Simulation summary

* C on Ga's site with added H near the interface of Al2O3 on GaN(0001), Ga-face GaN(0001)/Al2O3, interface no. 1, 1.3 Å on the GaN side: r2SCAN (remark: one site in one model; the passivant doesn't stay bonded at the defect; its depth differs with its charge; this method missed its lab check) bond length O-H (q = +2) 0.971 Å, harmonic O-H stretch wavenumber, charge state +2 3681 1/cm, anharmonic ν(O-H), q = +2 3506 1/cm, harmonic ν̃(O–D) for defect charge +2 2680 1/cm, anharmonic stretch wavenumber of the O-D bond, charge +2 2586 1/cm
* Fe on In's site with added H near the interface of amorphous HfO2 on amorphous In2O3, 3.0 Å into the amorphous In2O3 from interface 1: r2SCAN (remark: one site in one model; this method missed its lab check) bond length O-H (q = +4) 0.979 Å, harmonic O-H stretch wavenumber, charge state +4 3495 1/cm, anharmonic ν(O-H), q = +4 3266 1/cm, harmonic ν̃(O–D) for defect charge +4 2544 1/cm, anharmonic stretch wavenumber of the O-D bond, charge +4 2423 1/cm
* SiO2 on Si0.75Ge0.25(110) pseudomorphic to Si, Si dangling bond (backed by three Si, a centre of the Pb family) with added OH near the interface, distance from interface 2 into the Si0.75Ge0.25: 0.8 Å: r2SCAN (remark: one site in one model; this method missed its lab check) bond length O-H (q = 0) 0.966 Å, harmonic O-H stretch wavenumber, charge state 0 3672 1/cm, anharmonic ν(O-H), q = 0 3448 1/cm, harmonic ν̃(O–D) for defect charge 0 2673 1/cm, anharmonic stretch wavenumber of the O-D bond, charge 0 2555 1/cm